| compound | symmetry | functional | remark | E_mix (ref. Li2ThGeSe4 and Li2ThGeS4, both P2/m) [meV atom⁻¹] |
|---|---|---|---|---|
| Li2ThGeSe2S2 | P2/m | PET-MAD-S 1.6 (machine-learned potential) | doubtful: the cell and its end members may not have kept one structure | 25.21 |